DFT results

DFT (r2SCAN) run on ZnBe3Te4 (P-43m) finished: lattice thermal conductivity along the most conductive direction at 300 K (BTE, r2SCAN) = 24.18 W m⁻¹ K⁻¹
r2SCAN+rVV10 run on CdAl2Te4 (cadmium aluminum telluride) (Pmm2), temperature: 300 finished: lattice thermal conductivity along the most conductive direction at 300 K (BTE, r2SCAN) = 5.86 W m⁻¹ K⁻¹, mean κ_lat at 300 K with no phonon–isotope scattering (r2SCAN phonon BTE) = 3.90 W m⁻¹ K⁻¹, relative weight of four-phonon processes in the scattering of heat-conducting phonons at 300 K (r2SCAN Boltzmann transport) = 14.0 %, mean free path above which phonons carry half of the heat at 300 K (Boltzmann transport, r²SCAN) = 31.4 nm, a-axis lattice thermal conductivity at 300 K (r2SCAN, phonon BTE) = 5.86 W m⁻¹ K⁻¹, lattice thermal cond. κ_latt ∥ b (T = 300 K, r2SCAN, Boltzmann eq.) = 3.79 W m⁻¹ K⁻¹